Computed values

HSE06 gives BS (boron monosulfide) [R-3m, No. 166] a computed layer band gap of 3.98 eV. HSE06 predicts that Sc<sub>2</sub>S<sub>3</sub> (scandium(III) sulfide) [P-3m1, No. 164] has a computed layer band gap of 2.99 eV. HSE06 gives PbY<sub>2</sub>I<sub>2</sub> [R-3m, No. 166] a computed layer band gap of 0.44 eV. HSE06 predicts that GaGeSe<sub>3</sub> [P-31m, No. 162] has a computed layer band gap of 2.04 eV. HSE06 gives SnP<sub>2</sub>O<sub>6</sub>F<sub>2</sub> [P-3, No. 147] a computed layer band gap of 6.81 eV. HSE06 predicts that CuSeO<sub>3</sub> (copper selenite) [C2/m, No. 12] has a computed layer band gap of 3.47 eV. HSE06 gives LiTlCl<sub>4</sub> [C2/m, No. 12] a computed layer band gap of 3.56 eV. HSE06 gives La<sub>2</sub>Te<sub>5</sub>O<sub>13</sub> [P-1, No. 2] a computed layer band gap of 4.40 eV.